Compound	Functional	Remark	Result
coherent epitaxial Ni film on Ru(0001)	rev-vdW-DF2	the same calculation in r2SCAN+rVV10 missed its lab check on wetting; the program warned about an electronic state	binding energy per atom of the first monolayer against free atoms (positive if bound) 4.96 eV
coherent epitaxial Pt film on Os(0001)	rev-vdW-DF2	the same calculation in r2SCAN+rVV10 missed its lab check on wetting; the program warned about an electronic state	binding energy per atom of the first monolayer against free atoms (positive if bound) 6.56 eV
coherent epitaxial Pd film on Au(111)	RPBE	the same calculation in r2SCAN+rVV10 missed its lab check on wetting	binding energy per atom of the first monolayer against free atoms (positive if bound) 2.87 eV; energy per atom to bury the first monolayer under the substrate's top layer -0.37 eV
coherent epitaxial Nb film on Ir(110)	rev-vdW-DF2	the same calculation in r2SCAN+rVV10 missed its lab check on wetting; the program warned about an electronic state	binding energy per atom of the first monolayer against free atoms (positive if bound) 8.41 eV
pseudomorphic Co on TiN(111) with a full monolayer of O on the next N sites	r²SCAN+rVV10	this method missed its lab check on wetting; an idealized termination	binding energy per atom of the first monolayer against free atoms (positive if bound) 3.01 eV